Computed values

thermal atomic layer deposition of Mo on Mo(111) from MoF6 and H2, with MoF6 dosed first, doses: 10 Pa for 2 s then 100 Pa for 10 s, with 5 s purges; a mean-field microkinetic model on optB88-vdW//rev-vdW-DF2 (worse than guessing on published processes) (remark: this model missed its lab check; saturation is unsure, as dense layers rebuild the surface; no growth of Mo; that may be false, as this functional puts deposition too far uphill); net Mo GPC at 100 °C: -0.014 atoms/nm²
Mo5Si3 thermal ALD with alternating MoF5 and SiH3N(CH3)2 pulses, MoF5 first, on Si-terminated Mo5Si3(110), doses: 10 Pa for 2 s then 100 Pa for 10 s, with 5 s purges; a mean-field microkinetic model on r²SCAN+rVV10//rev-vdW-DF2 (worse than guessing on published processes) (remark: this model missed its lab check; growth from the precursor alone may be false; some by-products' volatility is assumed; saturation is unsure, as dense layers rebuild the surface; self-limited growth, off the film's composition, with solid C favoured; the amount may depend on the film's assumed reach; growth that counts as self-limited may still rise with the dose); net Mo GPC at 400 °C: 2.2 atoms/nm²; net Si GPC at 400 °C: 4.3 atoms/nm²